DFT results

| Compound | Space group | Case | Method | Remark | E_form [eV] |
|---|---|---|---|---|---|
| Ti₂CoAl₂ intermetallic | No. 107 | neutral Al vacancy (12-fold site), 25-atom cell, μi = μi(pure element) | r2SCAN+rVV10 | - | 3.16 |
| Ga₈As₃Sb₅ | No. 6 | neutral Ga vacancy (site 5 of 8), 32-atom cell, μi = μi(pure element) | MACE-MPA-0 (machine-learned potential) | - | 1.15 |
| Sc2Co3Pt | P63/mmc | neutral Sc-on-Co antisite, 36-atom cell, from the pure elements | HSE06 hybrid DFT | doubtful: it includes the strain energy of another functional's geometry | 1.78 |
| In5GaP6 | Cm | neutral P vacancy (site 4 of 6), 36-atom cell, from the pure elements | DFT (PBEsol) | doubtful: it relaxed to a cell whose proportions differ from the given one's by over 8% | 2.69 |